First-principles data

According to optB88-vdW//rev-vdW-DF2, *CH$_{3}$C(O)NC + *O → *CH$_{2}$C(O)NC + *OH on Ru(10$\bar{1}$5) (remark: the same calculation in rev-vdW-DF2 missed its lab check; the barrier may be too low, as DFT didn't follow the whole path) has an activation barrier from the separately adsorbed reactants of 1.46 eV. At the rev-vdW-DF2 level, the reaction MoO2Cl2* + H* → MoO2Cl* + HCl* on Mo(110) precovered with 5.3 H per nm² (1.12 nm² cell) (remark: this method missed its lab check on clean surfaces' barriers; it may split as it lands; only an estimate, as no saddle converged) shows an activation barrier from the separately adsorbed reactants of 2.94 eV.